Computed values

When Ga$_2$MgO$_6$Ti (R3, #146) is calculated with r2SCAN (remark: signs depend on the cell's orientation), the ions' part of the Pockels coefficient (r33) is -4.24 pm/V, the ions' part of the Pockels coefficient (r11) is -2.47 pm/V, the ions' part of the Pockels coefficient (r13) is -1.03 pm/V, the ions' part of the Pockels coefficient (r22) is 0.74 pm/V, the ions' part of the Pockels coefficient (r51) is -0.42 pm/V and the ions' part of the Pockels coefficient (r41) is -0.27 pm/V.

When O4 P1 Sm1 (P6422, #181) is calculated with r2SCAN (remark: signs depend on the cell's orientation), the ions' part of the Pockels coefficient (r41) is -0.07 pm/V.

When barium tetragermanate-type BaO$_9$Si$_4$ (P321, #150) is calculated with r2SCAN (remark: signs depend on the cell's orientation), the ions' part of the Pockels coefficient (r11) is 0.69 pm/V and the ions' part of the Pockels coefficient (r41) is -0.07 pm/V.

We ran r2SCAN on 27H-SiC (P3m1) (remark: signs depend on the cell's orientation) and found that its ions' part of the Pockels coefficient (r51) is -0.25 pm/V, its ions' part of the Pockels coefficient (r13) is -0.27 pm/V, its ions' part of the Pockels coefficient (r33) is 0.69 pm/V and its ions' part of the Pockels coefficient (r22) is -0.04 pm/V.

We ran r2SCAN on Ga$_2$GeN$_4$Zn (I$\bar{4}$2m, #121) (remark: signs depend on the cell's orientation) and found that its ions' part of the Pockels coefficient (r63) is -0.55 pm/V and its ions' part of the Pockels coefficient (r41) is -0.55 pm/V.

When C5A3 (Al$_6$Ca$_5$O$_{14}$) is calculated with r2SCAN (remark: signs depend on the cell's orientation), the ions' part of the Pockels coefficient (r51) is 0.59 pm/V, the ions' part of the Pockels coefficient (r23) is -0.20 pm/V, the ions' part of the Pockels coefficient (r42) is 0.26 pm/V, the ions' part of the Pockels coefficient (r13) is 0.13 pm/V and the ions' part of the Pockels coefficient (r33) is -0.09 pm/V.

When CaCu$_2$S$_4$Sn (I$\bar{4}$2m, #121) is calculated with r2SCAN (remark: signs depend on the cell's orientation), the ions' part of the Pockels coefficient (r41) is 2.78 pm/V and the ions' part of the Pockels coefficient (r63) is -0.35 pm/V.

When ZnBeSe2 (Cm) is calculated with r2SCAN (remark: signs depend on the cell's orientation), the ions' part of the Pockels coefficient (r11) is 0.16 pm/V, the ions' part of the Pockels coefficient (r42) is -0.11 pm/V, the ions' part of the Pockels coefficient (r31) is -0.08 pm/V, the ions' part of the Pockels coefficient (r23) is -0.33 pm/V, the ions' part of the Pockels coefficient (r33) is 0.04 pm/V and the ions' part of the Pockels coefficient (r53) is -0.19 pm/V.

We ran r2SCAN on HfO$_6$ScTa (P4$_2$nm, #102) (remark: signs depend on the cell's orientation) and found that its ions' part of the Pockels coefficient (r51) is -0.67 pm/V, its ions' part of the Pockels coefficient (r13) is -0.52 pm/V and its ions' part of the Pockels coefficient (r33) is -0.22 pm/V.

We ran r²SCAN and r²SCAN+rVV10 on ordered Mg$_{0.25}$Cd$_{0.75}$Se (P$\bar{4}$3m, #215) (remark: signs depend on the cell's orientation) and found that its ions' part of the Pockels coefficient (r41) is -0.74 pm/V.

We ran r²SCAN and r²SCAN+rVV10 on cristobalite-like GeSe$_2$ (I$\bar{4}$2d, #122) (remark: signs depend on the cell's orientation) and found that its ions' part of the Pockels coefficient (r41) is -2.35 pm/V and its ions' part of the Pockels coefficient (r63) is -0.57 pm/V.

When ordered Hg$_{0.5}$Zn$_{0.5}$S (Cm, #8) is calculated with r2SCAN (remark: signs depend on the cell's orientation), the ions' part of the Pockels coefficient (r42) is 6.34 pm/V, the ions' part of the Pockels coefficient (r11) is -4.55 pm/V, the ions' part of the Pockels coefficient (r23) is 2.02 pm/V, the ions' part of the Pockels coefficient (r62) is 2.85 pm/V, the ions' part of the Pockels coefficient (r31) is 2.30 pm/V and the ions' part of the Pockels coefficient (r21) is 1.84 pm/V.

We ran r2SCAN on F$_{22}$Sr$_5$Zr$_3$ (P2$_1$2$_1$2, #18) (remark: signs depend on the cell's orientation) and found that its ions' part of the Pockels coefficient (r52) is -0.41 pm/V, its ions' part of the Pockels coefficient (r63) is 0.36 pm/V and its ions' part of the Pockels coefficient (r41) is -0.17 pm/V.

When GeNa$_2$O$_4$Zn (Pc, #7) is calculated with r2SCAN (remark: signs depend on the cell's orientation), the ions' part of the Pockels coefficient (r11) is 0.53 pm/V, the ions' part of the Pockels coefficient (r31) is -0.41 pm/V, the ions' part of the Pockels coefficient (r53) is -0.25 pm/V, the ions' part of the Pockels coefficient (r62) is -0.24 pm/V, the ions' part of the Pockels coefficient (r13) is 0.26 pm/V and the ions' part of the Pockels coefficient (r42) is -0.28 pm/V.

When As$_2$CO$_5$ (P1, #1) is calculated with r²SCAN and r²SCAN+rVV10 (remark: signs depend on the cell's orientation), the ions' part of the Pockels coefficient (r22) is 6.58 pm/V, the ions' part of the Pockels coefficient (r11) is -4.03 pm/V, the ions' part of the Pockels coefficient (r62) is -2.58 pm/V, the ions' part of the Pockels coefficient (r42) is -2.88 pm/V, the ions' part of the Pockels coefficient (r23) is -2.47 pm/V and the ions' part of the Pockels coefficient (r43) is 2.63 pm/V.

We ran r2SCAN on GeO (P2$_1$2$_1$2$_1$, #19) (remark: signs depend on the cell's orientation) and found that its ions' part of the Pockels coefficient (r41) is -1.60 pm/V, its ions' part of the Pockels coefficient (r52) is -0.32 pm/V and its ions' part of the Pockels coefficient (r63) is 0.57 pm/V.

We ran r2SCAN on stibiocolumbite (NbO$_4$Sb) (remark: signs depend on the cell's orientation) and found that its ions' part of the Pockels coefficient (r13) is 15.1 pm/V, its ions' part of the Pockels coefficient (r23) is -13.1 pm/V, its ions' part of the Pockels coefficient (r33) is -11.1 pm/V, its ions' part of the Pockels coefficient (r51) is 4.37 pm/V and its ions' part of the Pockels coefficient (r42) is -1.75 pm/V.

We ran r²SCAN and r²SCAN+rVV10 on GaInMgTe$_4$ (I$\bar{4}$, #82) (remark: signs depend on the cell's orientation) and found that its ions' part of the Pockels coefficient (r63) is -0.62 pm/V, its ions' part of the Pockels coefficient (r41) is -0.22 pm/V, its ions' part of the Pockels coefficient (r51) is 0.14 pm/V and its ions' part of the Pockels coefficient (r13) is 0.06 pm/V.

We ran r²SCAN and r²SCAN+rVV10 on Ga$_2$Te$_3$ (I4$_1$md, #109) (remark: signs depend on the cell's orientation) and found that its ions' part of the Pockels coefficient (r33) is -0.15 pm/V, its ions' part of the Pockels coefficient (r13) is 0.12 pm/V and its ions' part of the Pockels coefficient (r51) is -0.72 pm/V.

When AgZn2GaS4 (I-42m) is calculated with r2SCAN (remark: signs depend on the cell's orientation), the ions' part of the Pockels coefficient (r41) is 0.80 pm/V and the ions' part of the Pockels coefficient (r63) is 0.74 pm/V.

When BaMgO$_7$Te$_2$ (Ama2, #40) is calculated with r2SCAN (remark: signs depend on the cell's orientation), the ions' part of the Pockels coefficient (r23) is 1.13 pm/V, the ions' part of the Pockels coefficient (r13) is 1.12 pm/V, the ions' part of the Pockels coefficient (r33) is 2.99 pm/V, the ions' part of the Pockels coefficient (r51) is 0.56 pm/V and the ions' part of the Pockels coefficient (r42) is 0.18 pm/V.

When ordered ZnGeAs$_{0.5}$P$_{1.5}$ (C2, #5) is calculated with r2SCAN (remark: signs depend on the cell's orientation), the ions' part of the Pockels coefficient (r12) is 0.39 pm/V, the ions' part of the Pockels coefficient (r61) is 0.47 pm/V, the ions' part of the Pockels coefficient (r32) is -0.33 pm/V, the ions' part of the Pockels coefficient (r43) is -0.37 pm/V, the ions' part of the Pockels coefficient (r41) is -0.26 pm/V and the ions' part of the Pockels coefficient (r52) is -0.24 pm/V.

When HgTe (P3$_2$21, #154) is calculated with r²SCAN and r²SCAN+rVV10 (remark: signs depend on the cell's orientation), the ions' part of the Pockels coefficient (r11) is 2.18 pm/V and the ions' part of the Pockels coefficient (r41) is -2.15 pm/V.

We ran r2SCAN on BiNbO$_6$Ti (P1, #1) (remark: signs depend on the cell's orientation) and found that its ions' part of the Pockels coefficient (r13) is -3.49 pm/V, its ions' part of the Pockels coefficient (r42) is -3.33 pm/V, its ions' part of the Pockels coefficient (r22) is 2.93 pm/V, its ions' part of the Pockels coefficient (r23) is -2.48 pm/V, its ions' part of the Pockels coefficient (r32) is 2.30 pm/V and its ions' part of the Pockels coefficient (r63) is 2.05 pm/V.

When AlBaGeH (P3m1, #156) is calculated with r2SCAN (remark: signs depend on the cell's orientation), the ions' part of the Pockels coefficient (r33) is 2.97 pm/V, the ions' part of the Pockels coefficient (r51) is 1.11 pm/V, the ions' part of the Pockels coefficient (r22) is 0.83 pm/V and the ions' part of the Pockels coefficient (r13) is 1.03 pm/V.

We ran r2SCAN on zinc-blende ZnS (F-43m) (remark: signs depend on the cell's orientation) and found that its ions' part of the Pockels coefficient (r41) is -0.46 pm/V.

We ran r²SCAN and r²SCAN+rVV10 on Au$_2$S$_3$Sn (Cmc2$_1$, #36) (remark: signs depend on the cell's orientation) and found that its ions' part of the Pockels coefficient (r23) is 0.24 pm/V, its ions' part of the Pockels coefficient (r13) is 0.31 pm/V, its ions' part of the Pockels coefficient (r51) is 0.60 pm/V, its ions' part of the Pockels coefficient (r42) is -0.21 pm/V and its ions' part of the Pockels coefficient (r33) is 0.07 pm/V.

When Cu$_3$F$_3$MoO$_3$ (R3, #146) is calculated with r2SCAN (remark: signs depend on the cell's orientation), the ions' part of the Pockels coefficient (r33) is 12.7 pm/V, the ions' part of the Pockels coefficient (r13) is 4.97 pm/V, the ions' part of the Pockels coefficient (r51) is 2.07 pm/V, the ions' part of the Pockels coefficient (r22) is -0.85 pm/V, the ions' part of the Pockels coefficient (r41) is 1.32 pm/V and the ions' part of the Pockels coefficient (r11) is 0.90 pm/V.

We ran r2SCAN on FNbO$_2$ (Ima2, #46) (remark: signs depend on the cell's orientation) and found that its ions' part of the Pockels coefficient (r33) is -56.3 pm/V, its ions' part of the Pockels coefficient (r51) is -25.7 pm/V, its ions' part of the Pockels coefficient (r23) is -20.8 pm/V, its ions' part of the Pockels coefficient (r13) is -9.62 pm/V and its ions' part of the Pockels coefficient (r42) is -7.12 pm/V.

We ran r²SCAN and r²SCAN+rVV10 on ordered Mg$_{0.5}$Cd$_{0.5}$Te$_{0.75}$Se$_{0.25}$ (C2, #5) (remark: signs depend on the cell's orientation) and found that its ions' part of the Pockels coefficient (r61) is 0.57 pm/V, its ions' part of the Pockels coefficient (r32) is -0.39 pm/V, its ions' part of the Pockels coefficient (r43) is -0.34 pm/V, its ions' part of the Pockels coefficient (r12) is 0.24 pm/V, its ions' part of the Pockels coefficient (r41) is -0.45 pm/V and its ions' part of the Pockels coefficient (r52) is -0.22 pm/V.

When MgHgSeS (R3m) is calculated with r²SCAN and r²SCAN+rVV10 (remark: signs depend on the cell's orientation), the ions' part of the Pockels coefficient (r22) is -5.11 pm/V, the ions' part of the Pockels coefficient (r33) is 0.04 pm/V, the ions' part of the Pockels coefficient (r51) is -3.11 pm/V and the ions' part of the Pockels coefficient (r13) is -2.23 pm/V.

We ran r2SCAN on GeLi$_2$O$_4$Zn (Pc, #7) (remark: signs depend on the cell's orientation) and found that its ions' part of the Pockels coefficient (r11) is -0.94 pm/V, its ions' part of the Pockels coefficient (r31) is 0.48 pm/V, its ions' part of the Pockels coefficient (r53) is 0.34 pm/V, its ions' part of the Pockels coefficient (r21) is 0.44 pm/V, its ions' part of the Pockels coefficient (r62) is 0.31 pm/V and its ions' part of the Pockels coefficient (r13) is -0.17 pm/V.